| compound | symmetry | case | method | calculated Eg [eV] |
|---|---|---|---|---|
| ZrSn3S8 | R-3m | -0.8% uniaxial strain along [0001] | AM05 | 0.63 |